HSE06 run on wurtzite AlN (P63mc), Li on Al's site next to S on N's site, charge +2, spin 3/2, about C3v symmetry, nucleus: Al with 3 N at 1.85 to 1.86 Å and 1 S at 2.27 Å, 3.21 Å from the atom with the most spin, mean of 3 alike (remark: the ground state is unsure) finished: aluminum-27 nuclear quadrupole coupling eQV_zz/h = 13.3 MHz, nuclear quadrupole coupling asymmetry η = 0.22, ∫(ρ↑ − ρ↓) dV over the atom's Voronoi cell = 0.010 electrons, integrated p spin density inside the atomic PAW sphere = 0.003 electrons, d-orbital spin population in the atom's PAW sphere = 0.001 electrons
DD-PBE0 on HSE06 geometries run on alpha-Al2O3, Hf dopant on an Al site adjacent to an O vacancy, charge 0, spin 1/2, about C1 symmetry, nucleus: Al with 5 O at 1.85 to 2.00 Å, 3.15 Å from the atom with the most spin finished: aluminum-27 nuclear quadrupole coupling eQV_zz/h = 1.95 MHz, ∫(ρ↑ − ρ↓) dV over the atom's Voronoi cell = -0.024 electrons